crystal & space group & theory & result & experiment \\
\hline
NaInSn2Sb4 & I-4, tetragonal & r2SCAN & computed bandgap 0.1 eV & - \\
AgBiS2 (silver bismuth sulphide) & P3121, trigonal & PBE & mass density 6.57 g cm⁻³; E_compound − E_competing phases 4 meV per atom; cohesive energy (E_coh) 3.05 eV atom⁻¹ & AgBiS2 (phase not stated): density = 7.02 g/cm³ (300 K, X-ray density) \\
LiCaH3 & Imma & r2SCAN & mass density 1.71 g cm⁻³; cohesive energy (E_coh) 2.70 eV atom⁻¹ & - \\
Ba2BeP2 & Pnma & r2SCAN+rVV10 & mass density 4.26 g cm⁻³; E_compound − E_competing phases -5 meV per atom; cohesive energy (E_coh) 4.16 eV atom⁻¹ & - \\
Y4Rh4Si7 & Pmma & r2SCAN & mass density 5.92 g cm⁻³; E_compound − E_competing phases 40 meV per atom; cohesive energy (E_coh) 5.76 eV atom⁻¹; DOS at EF 0.34 per eV per atom & - \\
La2MnFeO6 & R-3, rhombohedral & r2SCAN+U & maximum local moment m_max 3.31 μ_B; magnetization 0.68 T; energy gain of the FM state over the most stable alternative spin configuration 29 meV per magnetic atom & - \\
MnIrTe & F-43m, cubic & r2SCAN & mass density 10.66 g cm⁻³; E_compound − E_competing phases 183 meV per atom; cohesive energy (E_coh) 4.48 eV atom⁻¹; DOS at EF 0.46 per eV per atom & - \\
Cs2MgAs2 & Cmcm & HSEsol & volume 36 Å³/atom & - \\
Sr2TaVO6 & I4/m & r2SCAN+U & enthalpy of formation -3.2 eV atom⁻¹ & - \\
SmRu2SiP & I4mm, tetragonal & PBE & mass density 8.24 g cm⁻³; E_compound − E_competing phases -51 meV per atom; DOS at EF 0.35 per eV per atom & - \\
BiMgO2Cl & P4mm, tetragonal & r2SCAN+rVV10 & magnetic moment 0.0 μ_B/atom & - \\
Rb2CuAuBr6 & I4/mmm, tetragonal & HSE06 & computed lowest direct bandgap 0.78 eV & - \\